## silver gallium diselenide [P-4m2], uniaxial [110] strain of +2.4%, laterally clamped
evGW0@r2SCAN results
theoretical smallest direct gap: 0.765 eV
experiment: unstrained AgGaSe2 (chalcopyrite, I-42d): band gap 1.83 eV (300 K)

## CsKSe [F-43m], on the lattice of CsKS
DD-RSH-CAM results
theoretical band gap: 3.9 eV

## ordered Mg<sub>0.4</sub>Zn<sub>0.6</sub>S<sub>0.2</sub>Se<sub>0.8</sub> [R3m]
PET-OMat-S (machine-learned potential) results
lowest optical phonon at the zone centre (negative if imaginary): 35.89 cm⁻¹

## Ba<sub>2</sub>PdAuP<sub>2</sub> [P-6m2], P = 6 GPa
rev-vdW-DF2 results
volume: 23 Å³ per atom

## NbTi<sub>3</sub>Si<sub>4</sub> [Pm]
HSEsol results
volume: 14 Å³ per atom

## BeSiP<sub>2</sub> [I-42d]
HSE06 results
theoretical smallest direct gap: 1.888 eV

## Ta<sub>4</sub>GaGeC<sub>2</sub> [P-6m2]
PET-OMat-S (machine-learned potential) results
volume: 14 Å³ per atom

## Al<sub>2</sub>Ga<sub>2</sub>GeAs<sub>2</sub>Se [C2]
LDA results
remark: doubtful: it includes the strain energy of another functional's geometry
energy of formation: -0.3 eV per atom

## Ag3VTe4 [P-43m]
r²SCAN results
energy of formation: -0.2 eV per atom

## Cd<sub>3</sub>BeSeTe<sub>3</sub> [Pmm2]
GGA-PBEsol results
bulk modulus: 48 GPa

## HfZrCSe [R3m]
HSEsol+SOC results
theoretical band gap: 0.0 eV

## In2Ga3AlP6 [P-4m2]
LAK results
remark: doubtful
mean electron mass: 0.39 electron masses

## Sn<sub>2</sub>TiS<sub>3</sub>Se<sub>3</sub> [R3]
HSEsol results
theoretical band gap: 0.7 eV

## AgGeSeS<sub>2</sub> [C2/m]
BEEF-vdW results
density of states within about 0.4 eV of the Fermi level: 0.438 states/eV per atom

## GaAl6N3As4 [R3m]
GGA-PBEsol results
volume: 17 Å³ per atom

## AlNb<sub>2</sub>MoW<sub>2</sub> [C2/m]
r²SCAN results
density of states within about 0.4 eV of the Fermi level: 0.712 states/eV per atom
shear modulus (Hill average): 67.82 GPa
Young's modulus (Hill average): 184.6 GPa
highest zone-centre vibration of the computed cell: 334.7 cm⁻¹
energy of mixing from AlNb2Mo3 and AlNb2W3 in the Cmmm structure: 9.883 meV/atom
Poisson's ratio (Hill average): 0.360

## Sc2NiZn [Fm-3m]
PET-OMat-S (machine-learned potential) results
shear modulus (Hill average): 30.38 GPa
Young's modulus (Hill average): 81.59 GPa
elastic constant C11: 117.9 GPa
elastic constant C12: 70.70 GPa
elastic constant C44: 35.98 GPa
Poisson's ratio (Hill average): 0.343

## MoNi6In [P4/mmm]
LDA results
density of states within about 0.2 eV of the Fermi level: 0.845 states/eV per atom

## Fr<sub>2</sub>MnI<sub>2</sub>Cl<sub>4</sub> [I4/mmm], biaxially strained by -1% in the (001) plane
HSEsol results
largest spin moment on one atom: 3.388 μB
energy relative to the unstrained cell: 0.280 meV/atom
mean in-plane stress, positive in tension: 0.170 GPa

## BaScSiF [P4/nmm], biaxially strained by +0.75% in the (100) plane
MACE-MPA-0 (machine-learned potential) results
volume: 26 Å³ per atom

## Au<sub>4</sub>In<sub>3</sub> [I4/mmm]
PET-OMat-S (machine-learned potential) results
elastic constant C11: 68.51 GPa
elastic constant C12: 58.72 GPa
elastic constant C13: 47.95 GPa
elastic constant C33: 189.8 GPa
elastic constant C44: -2.25 GPa

## ordered YSc<sub>0.5</sub>In<sub>0.5</sub>N<sub>2</sub> [Cmmm], biaxially strained by +2.4% in the (001) plane
GGA-PBEsol results
lowest optical phonon at the zone centre (negative if imaginary): -36.84 cm⁻¹

## AuAgBr6 [R-3]
BEEF-vdW results
lowest optical phonon at the zone centre (negative if imaginary): 43.20 cm⁻¹

## InAl<sub>3</sub>AsBi<sub>3</sub> [Amm2]
r²SCAN results
energy of formation: -0.1 eV per atom

## Hf<sub>2</sub>MoTl [Cmmm]
AM05 results
density of states within about 0.4 eV of the Fermi level: 0.577 states/eV per atom

## LaCuAl<sub>2</sub>Ga [I4mm], biaxially strained by +3% in the (001) plane
LDA results
density of states within about 0.2 eV of the Fermi level: 0.290 states/eV per atom
energy relative to the unstrained cell: 13.38 meV/atom
mean in-plane stress, positive in tension: 3.890 GPa

## ZrTaC2 [P4mm]
HSE06 results
density of states within about 0.4 eV of the Fermi level: 0.217 states/eV per atom

## SnWO<sub>5</sub> [Amm2]
HSE06 results
remark: doubtful
mean electron mass: 0.30 electron masses

## KTlO<sub>2</sub> [P6<sub>3</sub>/mmc], at the lattice parameters of KInO<sub>2</sub>
r²SCAN results
static permittivity: 11

## B3 aluminum arsenide, +3% [001]/[110] shear strain
PET-MAD-S 1.6 (machine-learned potential) results
mean lattice thermal conductivity at 300 K: 93.39 W/(m K)
mean lattice thermal conductivity at 300 K with a single isotope of each element: 93.39 W/(m K)
experiment: unstrained AlAs (sphalerite, F-43m): thermal conductivity 84 W/(m K) (300 K)

## Al6AsSb5 [P3m1], on the lattice of Ga6AsSb5
HSE06 results
theoretical smallest direct gap: 1.154 eV

## TiVN [P4/nmm]
SOGGA results
volume: 11 Å³ per atom